Computed values

formula; functional; remark; result
Ni (111)/Ti-terminated Ti2AlC (0001) (211 MAX structure) interface; r2SCAN+rVV10; -; spacing 2.11 Å
Na (110)/MoB (110) (α-MoB structure) interface; r2SCAN+rVV10; -; "work of separation 1.43 J/m²; work of adhesion (at most twice the metal's surface energy) 0.53 J/m²; contact angle 0 degrees; spacing 2.19 Å"
TiC (100) (Fm-3m)/PtS (101) (P4_2/mmc) interface; r2SCAN+rVV10; -; "shortest distance across 1.74 Å; interface dipole -0.49 eV"
a-Tb0.7B0.3O1.5/GaN insulator-semiconductor interface; r2SCAN with hybrid band edges; "a learned potential made the glass; 4f levels left out"; hole barrier 1.231 eV
Pt3Sn (111)/ReO3 (110) (rhenium trioxide structure) interface; r2SCAN+rVV10; -; spacing 1.97 Å
Sr0.5Pb0.5TiO3/NaNbO3 on SrTiO3(001); a dielectric-dependent hybrid with spin–orbit coupling; this method failed a lab check: barrier for electrons; electron barrier from the first layer into the second -0.267 eV
PbSe (100) (Fm-3m) deposited on BaAl2Te4 (100) (P4/nbm); r2SCAN+rVV10 with HSE06 band edges; -; valence offset (film less substrate) 1.17 eV
NbN/c-BN (001) metal-semiconductor junction; r2SCAN with HSE06 band edges; this method failed its lab check; "electron barrier 3.61 eV; hole barrier 2.17 eV"